Simulation summary

PBE run on HfMoN2 in P-6 finished: formation energy = -1.05 eV per atom